DFT results

| compound | case | method | remark | log10 of the net rate per site in s⁻¹, ignoring competing reactions (250 °C) | log10 of the net rate per site in s⁻¹, ignoring competing reactions (400 °C) | log10 of the net rate per site in s⁻¹, ignoring competing reactions (550 °C) |
|---|---|---|---|---|---|---|
| bare Mo(110) | reaction MoF6 → MoF5* + F* at a full inhibitor layer of pyridine (bound by pyridine → C5H4N* + ½ H2; 4.6 per nm²), 1.54 nm² cell, gas at 10 Pa | transition-state theory on r2SCAN+rVV10 | not checked against measurements; each molecule is taken to wait as the bound ion; from a constrained structure, not a true saddle; the adsorbed precursor is ionized, so this holds only at about one per cell; the product can fall back, so it assumes a further step that takes 1 s; the top may be a constrained point on the way into the layer; with estimated vibrations | -7.1 | -5.7 | -4.8 |